DFT results

At the r2SCAN+rVV10 level, TaPdTe4 (#8) ((100) plane strained biaxially by +1%) shows a longest Pd bond length in the first coordination shell of 3.246 angstrom and a strain along the (100) plane normal of -1.250 %. According to GFN1-xTB (tight binding), Si5GeSn4 (R3m) (+1% biaxial strain in the (10-10) plane, other dimensions held) has a ΔE vs. the undeformed cell of 2.461 meV atom⁻¹ and a mean in-plane stress (negative in compression) of 1.439 GPa. At the PET-OMat-S (machine-learned potential) level, Mg2Hg5S5Se2 (#8) shows a V/N of 26.8 Å3/atom. At the r2SCAN level, Sr2RhCoN (#123) shows a V/N of 21.9 Å3/atom. According to r2SCAN, Fe2C (#140) has a density of states within about 0.2 eV of the Fermi energy of 0.753 states/eV per atom, a spin polarisation in the vicinity of the Fermi level of -8.61 % and a highest spin moment of any atom of 2.439 Bohr magnetons. According to PBEsol, Lu3NiGa2Zn3 (#189) has a formation enthalpy of -0.51 eV/atom. According to WC, Cd5STe4 (R-3m) has a computed bandgap of 0.00 eV. At the PET-OMat-S (machine-learned potential) level, ZrRuCoGa (#216) shows a longitudinal sound velocity v_l (polycrystalline) of 5.625 km/s, a polycrystalline shear wave velocity of 2.972 km/s and a Debye characteristic temperature from elastic data of 402.9 K. At the WC level, Ti3Rh4Ni (#123) (remark: doubtful: the average over energy may be far from the value at the Fermi level itself, and can even change the other way) shows a density of states within about 0.2 eV of the Fermi energy of 0.564 states/eV per atom. According to PBEsol, MgTiRh4Zn2 (#123) (remark: without LO-TO splitting) has an ω_max(Γ) of 329 cm^-1. At the HSE06 level, Cs2LuInI6 (P4/mmm) shows a computed bandgap of 0.00 eV. At the HSE06 level, Li2CdGeS3Te (#8) shows an average distance from the Li site to its 4 nearest neighbors of 2.502 angstrom. At the MACE-MPA-0 (machine-learned potential) level, AlNb2Mo (#71) shows a V/N of 16.8 Å3/atom. At the HSE06+D3(BJ) level, C4HN5 (#14) (+1.5% uniaxial deformation along [100], cell otherwise fixed) shows a computed minimum direct band gap of 5.226 eV. According to PET-OMAD-S (machine-learned potential), ScAuIn5 (#123) has a frequency of the lowest Γ-point optical mode (negative values denote imaginary frequencies) of 49.05 cm^-1. According to r2SCAN, Li14MnCuO9 (#143) (+3% (0001) biaxial strain, out-of-plane dimension fixed) (remark: doubtful: the run may have ended in a false, metastable or unconverged electronic or spin state) has a total magnetic moment per atom of 0.21 μB per atom. At the TASK level, C4H4N8 (P21/c) (at 4 GPa) shows an electron effective mass m* of 1.38 m0. At the r2SCAN level, Ge2SnTe4 (C2/m) (-0.8% biaxial strain in the (001) plane) shows a longest Te bond length in the first coordination shell of 3.104 angstrom and a strain along the (001) plane normal of 0.795 %. According to OFR2, V2Pd3Pt3 (#69) has a density of states within about 0.2 eV of the Fermi energy of 0.970 states/eV per atom, a spin polarisation in the vicinity of the Fermi level of 73.37 % and a highest spin moment of any atom of 1.423 Bohr magnetons. According to PBEsol+DMFT, Nb3VAs4Te4 (#5) (at 8 GPa) has a largest screened d-shell local moment in the paramagnetic phase of 1.362 Bohr magnetons, a largest instantaneous d-shell magnetic moment of 2.232 Bohr magnetons and a quasiparticle mass enhancement of 1.683. At the HSE06+D3 level, C3H5NS2 (#2) (at 3 GPa) shows a computed bandgap of 3.61 eV. According to HSE06, Rb2LaLuTe4 (#10) has a computed bandgap of 2.11 eV. According to HSE12s, TiZrCN (#99) has a density of states within about 0.2 eV of the Fermi energy of 0.180 states/eV per atom. At the HSE06 level, Ti7Te (#225) (at 12 GPa) shows a density of states within about 0.2 eV of the Fermi energy of 0.882 states/eV per atom.